Computed values

- α-quartz SiO2 (P3221), Pt on Si's site, charge 0, spin 1, about C2 symmetry, nucleus: O with 1 Si at 1.63 Å and 1 Pt at 1.89 Å, 1.89 Å from the atom with the most spin, mean of 2 alike: DFT-HSE06 p-projected spin magnetization within the atom's PAW sphere 0.188 electrons
- baddeleyite-type HfO2, Y_Hf-V_O complex, charge 0, spin 1/2, on the O site with 3 Hf at a mean 2.08 Å, about C1 symmetry, nucleus: O with 3 Hf at 2.04 to 2.18 Å, 3.73 Å from the atom with the most spin: DFT-HSE06 p-projected spin magnetization within the atom's PAW sphere 0.006 electrons
- alpha-Al2O3 (R-3c), Hf_Al center, charge 0, spin 1/2, about C3 symmetry, nucleus: O with 3 Al at 1.84 to 2.00 Å and 1 Hf at 2.17 Å, 2.17 Å from the atom with the most spin, mean of 3 alike: DFT-HSE06 p-projected spin magnetization within the atom's PAW sphere 0.007 electrons